## hydroxylated (111) surface of bixbyite-type In2O3, bearing 3.4 bridging OH groups per square nanometre, reaction O-H* + Sn(iPr)(NMe2)3 → O-Sn(iPr)(NMe2)2* + HNMe2 (first ligand exchange), 1.78 nm² cell
rev-vdW-DF2//r2SCAN+rVV10 results
remark: r2SCAN+rVV10 missed its lab check on barriers; the path ends above the lowest product, and the step's own rise may be far lower
energetic span δE, max(E_j − E_i) with state j after state i, desorption included: 0.71 eV

## T-phase (P42/nmc) HfO2 (112) film with 8 layers of metal ions and vacuum on both sides, indexed on a 3.6 × 3.6 × 5.2 Å cell, with 1 × (O added as a peroxide) on each face per 36 Å² cell
r2SCAN+rVV10 results
remark: not checked against measurements
surface stress along the 5.04 Å cell edge (tensile positive): -1.01 N/m
abs. shear surface stress (along the 5.04 Å cell axis): 0.03 N/m

## Al(111) clean surface, reaction W(CO)5* → W(CO)4* + CO* (further dissociation; following W(CO)6 → W(CO)5* + CO*; the grafted W is bonded to three Al of the surface), 1.10 nm² cell
RPBE//r2SCAN+rVV10 results
remark: not checked against measurements
energy barrier: 0.69 eV
E_a,rev: 0.04 eV

## polar orthorhombic (Pca21) ZrO2 with Lu on 6.25% of the cation sites and compensating vacancies on 1.56% of the O sites, (001) film at -2% biaxial strain, one quasi-random Zr30Lu2O63 cell, lowest unconstrained path found for polarization reversal in 32 formula units
r2SCAN+rVV10 results
remark: not checked against measurements
ferroelectric switching energy barrier: 25.1 meV per formula unit

## acid hydrolysis of the In–P bond in the InP cluster model InCl2(H2O)-PH2 by aqueous H3O⁺, 3 further explicit waters, etchant at 1 mol/L, hydrolysis
LC-ωPBE-D3(BJ)/SMD//B3LYP-D4 results
remark: this method missed its lab check; the change with temperature is unreliable; the metal has fewer neighbors than in many solids, so may react far more easily than its film; the metal may hold too few waters; ωB97M-V's barriers on metals are below measured ones
log10 of the reaction rate per bond in 1/s from the Eyring equation at 80 °C with 1 M etchant: 3.3
log10 of the reaction rate per bond in 1/s from the Eyring equation at 160 °C with 1 M etchant: 3.2

## Ru(EtCp)2 adsorbed on a free monolayer of WS2, coverage 0.72 per nm², intact
rev-vdW-DF2//r2SCAN+rVV10 results
remark: not checked against measurements
electronic adsorption energy ΔE_ads, exothermic negative: -0.65 eV

## amorphous oxide of Ga and Zn in the atomic ratio 2:1, O atom (bonded to 2 Ga and 1 Zn; 3.57 Å from the defect) at an O vacancy holding two H (charge 0; as two H on metals; the missing O was bonded to 2 Ga and 2 Zn; nearest metals Zn at 1.7 Å, Ga at 2.0 Å, Ga at 2.2 Å, Zn at 2.4 Å and Zn at 3.5 Å)
LAK on r2SCAN geometries results
remark: such values missed their lab check; a learned potential made the glass
¹⁷O quadrupolar coupling constant C_Q: 4.73 MHz

## wurtzite aluminum nitride [P6_3mc], Zn_Al-Y_Al complex, charge +1, spin 1, about C1 symmetry
r2SCAN on HSE06 geometries results
total net spin on aluminum atoms: 0.00 electrons
total net spin on nitrogen atoms: 1.87 electrons
total net spin on yttrium atoms: 0.04 electrons
total net spin on zinc atoms: 0.09 electrons

## reaction Ru(cymene)(chd)* → Ru(cymene)* + chd* on Ru(10-15) precovered with 5.9 O per nm², 1.69 nm² cell, chd: 1,3-cyclohexadiene, cymene: p-cymene
rev-vdW-DF2 results
remark: this method missed its lab check on clean surfaces' barriers; the layer rearranges into a higher form than its reference, and a lower one may exist; an adsorbate's ring lies on the surface, and has nearly left its metal; an adsorbed state may be short-lived; it may split as it lands; the barrier may be far too high, as the path may not begin at the reactant's lowest pose; the search may have missed a lower arrangement of the layer
activation energy from the adsorbed reactant: 0.69 eV

## diamond cubic silicon, Pt_Si-Bi_Si complex, net spin 1 μB at charge 0 and 0 μB at charge -1, in a metastable form at charge -1
HSE06 results
remark: the spin is unsure; such values missed their lab check
energy released on relaxing charge state 0 from the equilibrium geometry of charge state -1 to its own: 0.08 eV
HR factor, q = 0, starting at the q = -1 geometry: 4.4
effective mode energy in charge state 0, one-dimensional 0/-1 configuration coordinate: 17 meV
energy released on relaxing charge state -1 from the equilibrium geometry of charge state 0 to its own: 0.08 eV
HR factor, q = -1, starting at the q = 0 geometry: 4.4
effective mode energy in charge state -1, one-dimensional 0/-1 configuration coordinate: 17 meV

## monoclinic ZrO2 [P21/c], Ga on Zr's site next to La on Zr's site, charge -1, spin 1/2, about C1 symmetry, nucleus: O with 1 Ga at 1.93 Å, 1 O at 2.12 Å, 1 Zr at 2.13 Å and 1 La at 2.48 Å, 2.12 Å from the atom with the most spin
HSE06 results
remark: this charge is never the stable one
isotropic ¹⁷O hyperfine constant A_iso: -68.1 MHz
A_dip(¹⁷O) (A∥ = A_iso + 2A_dip): -76.0 MHz
spin-up minus spin-down electron count in the atom's Voronoi cell: 0.469 electrons
s-projected spin magnetization within the atom's PAW sphere: 0.011 electrons
N_p↑ − N_p↓ in the atom's PAW sphere: 0.402 electrons

## La-substituted Pbca ZrO2 (antipolar orthorhombic), La/(all cations) = 12.5%, compensating O vacancy site fraction = 3.12%, clamped to the polar phase's (001) plane at +2% biaxial strain, in its own lowest orientation, one quasi-random Zr28La4O62 cell
LDA results
remark: not checked against measurements
min(a_pc, b_pc, c_pc): 5.021 Å
intermediate pseudo-cubic cell parameter: 5.195 Å
longest pseudocubic lattice parameter: 5.308 Å